Calculated properties

Compound & Symmetry & System & Functional & Remark & Result \\
\hline
cubic MoPdTiZr & F-43m & constrained to the ZrTiMoCu lattice & rev-vdW-DF2 & - & density of states within about 0.2 eV of the Fermi energy 0.505 states/eV per atom; ⟨v_F⟩ 3.810 10⁵ m/s \\
cubic BRu3Ta & Pm-3m & - & HSE06 & - & density of states within about 0.2 eV of the Fermi energy 0.189 states/eV per atom \\
cubic In2MnV & F-43m & - & PBEsol & doubtful & density of states within about 0.2 eV of the Fermi energy 0.693 states/eV per atom; ⟨v_F⟩ 2.883 10⁵ m/s; spin polarisation near the Fermi level -54.71 %; largest local magnetic moment (spin contribution) 3.109 μB \\
cubic Co2LiSi & Fm-3m & constrained to the LiRh2Si lattice & SCAN & - & density of states within about 0.2 eV of the Fermi energy 0.435 states/eV per atom; ⟨v_F⟩ 5.071 10⁵ m/s; largest local magnetic moment (spin contribution) 0.000 μB \\